BaYCuTe3 (Cmcm, #63), La substitutional on Ba by hybrid DFT (HSE06) → (+1/0) defect level above the top of the valence band 1.13 eV, (+1/0) defect level below the bottom of the conduction band 0.03 eV
cassiterite (tin dioxide), Pb substitutional on Sn, under the most favorable growth conditions for the defect by r2SCAN with HSE06 band edges → formation energy (EF = Eg/2) 1.01 eV
Heusler Co2MnSb (Fm-3m), (110) surface, ending in Co2MnSb over Co2MnSb by DFT (r2SCAN) → work function 4.36 eV
YScSe3 (C2/m, #12), H in an interstitial position by DD-RSH-CAM → (+1/−1) defect level above the top of the valence band 1.51 eV, (+1/−1) defect level below the bottom of the conduction band 0.19 eV